First-principles data

Compound, Case, Method, Remark, Result
InGaZnO₄ with an amorphous structure, "In atom (bonded to 6 O; 3.92 Å from the defect) at an O vacancy (charge +2; the missing O was bonded to 1 In, 1 Ga and 2 Zn; nearest metals Zn at 1.9 Å, Ga at 2.0 Å, Zn at 2.4 Å, In at 2.5 Å and Ga at 3.2 Å)", r2SCAN, "such values missed their lab check, which had only other elements; a learned potential made the glass", quadrupole coupling constant C_Q of ¹¹⁵In -127 MHz; asymmetry parameter of the nuclear quadrupole interaction 0.30
rhombohedral TiBaO₃, phosphorus interstitial, DD-RSH-CAM, -, minimum P–O interatomic distance in charge state +5 1.50 angstrom; minimum P–O interatomic distance in charge state +3 1.53 angstrom; minimum P–O interatomic distance in charge state +2 1.55 angstrom; minimum P–O interatomic distance in charge state -1 1.60 angstrom